Calculated properties

Compound; Space group; Method; Result
trigonal InGeIrO6; P-31c; r2SCAN; "elastic stiffness constant C11 350 GPa; elastic stiffness constant C12 170 GPa; elastic stiffness constant C13 126 GPa; elastic stiffness constant C33 210 GPa; elastic stiffness constant C44 83.0 GPa; elastic stiffness constant C15 7.2 GPa"
orthorhombic Y2Rh2Ir3B4; Fmmm; r2SCAN; "elastic stiffness constant C11 428 GPa; elastic stiffness constant C12 119 GPa; elastic stiffness constant C13 116 GPa; elastic stiffness constant C22 351 GPa; elastic stiffness constant C23 156 GPa; elastic stiffness constant C33 414 GPa"
trigonal zirconium molybdate; P-31c; r²SCAN+rVV10; "elastic stiffness constant C11 93.0 GPa; elastic stiffness constant C12 39.9 GPa; elastic stiffness constant C13 21.6 GPa; elastic stiffness constant C33 27.9 GPa; elastic stiffness constant C44 14.6 GPa; elastic stiffness constant C15 -2.2 GPa"
orthorhombic Sr3AgGa; Cmcm; r²SCAN+rVV10; "elastic stiffness constant C44 14.6 GPa; elastic stiffness constant C55 12.6 GPa; elastic stiffness constant C66 13.4 GPa"
trigonal TlBiCr2O8; P-3; r2SCAN; "elastic stiffness constant C11 27.3 GPa; elastic stiffness constant C12 0.1 GPa; elastic stiffness constant C13 13.5 GPa; elastic stiffness constant C33 33.6 GPa; elastic stiffness constant C44 15.3 GPa; elastic stiffness constant C14 2.9 GPa"
triclinic CaCrP2O7; P-1; r²SCAN+U; "elastic stiffness constant C11 186 GPa; elastic stiffness constant C12 53.8 GPa; elastic stiffness constant C13 40.2 GPa; elastic stiffness constant C22 220 GPa; elastic stiffness constant C23 48.1 GPa; elastic stiffness constant C33 96.3 GPa"
orthorhombic Ta3NbC4; Cmmm; r2SCAN; "elastic stiffness constant C11 623 GPa; elastic stiffness constant C12 133 GPa; elastic stiffness constant C13 242 GPa; elastic stiffness constant C22 731 GPa; elastic stiffness constant C23 134 GPa; elastic stiffness constant C33 624 GPa"
tetragonal TiPt7Si2; I4/mmm; r2SCAN; "elastic stiffness constant C11 347 GPa; elastic stiffness constant C12 216 GPa; elastic stiffness constant C13 168 GPa; elastic stiffness constant C33 368 GPa; elastic stiffness constant C44 85.7 GPa; elastic stiffness constant C66 147 GPa"
tetragonal Zr5TiIn4; P4/mmm; r2SCAN; "elastic stiffness constant C11 167 GPa; elastic stiffness constant C12 51.4 GPa; elastic stiffness constant C13 79.8 GPa; elastic stiffness constant C33 140 GPa; elastic stiffness constant C44 78.3 GPa; elastic stiffness constant C66 15.1 GPa"
monoclinic SrV2SbO8; C2/m; r²SCAN+U; elastic stiffness constant C46 -9.6 GPa
ScCu4In; F-43m; r2SCAN; "elastic stiffness constant C11 204 GPa; elastic stiffness constant C12 89.9 GPa; elastic stiffness constant C44 76.1 GPa"
orthorhombic LuPt2Si; Pnma; r2SCAN; "elastic stiffness constant C11 257 GPa; elastic stiffness constant C12 139 GPa; elastic stiffness constant C13 120 GPa; elastic stiffness constant C22 365 GPa; elastic stiffness constant C23 112 GPa; elastic stiffness constant C33 211 GPa"
tetragonal Zr2Pd9Cu; P4/mmm; r2SCAN; "elastic stiffness constant C11 231 GPa; elastic stiffness constant C12 152 GPa; elastic stiffness constant C13 150 GPa; elastic stiffness constant C33 225 GPa; elastic stiffness constant C44 95.9 GPa; elastic stiffness constant C66 89.8 GPa"
scheelite-type sodium bismuth tungstate; I-4; r2SCAN; "elastic stiffness constant C11 140 GPa; elastic stiffness constant C12 67.6 GPa; elastic stiffness constant C13 47.1 GPa; elastic stiffness constant C33 120 GPa; elastic stiffness constant C44 25.1 GPa; elastic stiffness constant C66 41.3 GPa"
double perovskite barium erbium niobate; -; r2SCAN; "elastic stiffness constant C11 307 GPa; elastic stiffness constant C12 77.4 GPa; elastic stiffness constant C44 77.8 GPa"
tetragonal CsLiS; P4/nmm; r²SCAN+rVV10; "elastic stiffness constant C11 49.3 GPa; elastic stiffness constant C12 15.3 GPa; elastic stiffness constant C13 18.9 GPa; elastic stiffness constant C33 34.1 GPa; elastic stiffness constant C44 17.3 GPa; elastic stiffness constant C66 29.0 GPa"
monoclinic Ca3Mg7Pt4; C2/m; r2SCAN; elastic stiffness constant C46 2.7 GPa
hexagonal CaPd2Ga; P63/mmc; r2SCAN; "elastic stiffness constant C11 143 GPa; elastic stiffness constant C12 72.8 GPa; elastic stiffness constant C13 36.2 GPa; elastic stiffness constant C33 71.3 GPa; elastic stiffness constant C44 28.7 GPa"
orthorhombic magnesium orthosilicate (Mg2SiO4); Cmc21; r2SCAN; "elastic stiffness constant C11 485 GPa; elastic stiffness constant C12 32.4 GPa; elastic stiffness constant C13 83.8 GPa; elastic stiffness constant C22 360 GPa; elastic stiffness constant C23 129 GPa; elastic stiffness constant C33 386 GPa"
triclinic yttrium selenite (Y2(SeO3)3); P-1; r2SCAN; "elastic stiffness constant C44 24.1 GPa; elastic stiffness constant C55 22.7 GPa; elastic stiffness constant C66 13.2 GPa; elastic stiffness constant C14 2.7 GPa; elastic stiffness constant C15 -4.4 GPa; elastic stiffness constant C16 -1.5 GPa"
La4Co3CrO12; P-1; r²SCAN+U; "elastic stiffness constant C24 -0.5 GPa; elastic stiffness constant C25 -1.1 GPa; elastic stiffness constant C26 -0.6 GPa; elastic stiffness constant C34 -1.9 GPa; elastic stiffness constant C35 9.8 GPa; elastic stiffness constant C36 3.2 GPa"
hexagonal ScAg2Ga; P63/mmc; r2SCAN; "elastic stiffness constant C11 156 GPa; elastic stiffness constant C12 88.8 GPa; elastic stiffness constant C13 55.3 GPa; elastic stiffness constant C33 171 GPa; elastic stiffness constant C44 34.7 GPa"
tetragonal Y2Ni4GeSi3; P-4m2; r2SCAN; "elastic stiffness constant C11 249 GPa; elastic stiffness constant C12 65.2 GPa; elastic stiffness constant C13 116 GPa; elastic stiffness constant C33 222 GPa; elastic stiffness constant C44 87.3 GPa; elastic stiffness constant C66 52.1 GPa"
cubic BaCaPd4; F-43m; r2SCAN; "elastic stiffness constant C11 117 GPa; elastic stiffness constant C12 76.0 GPa; elastic stiffness constant C44 36.7 GPa"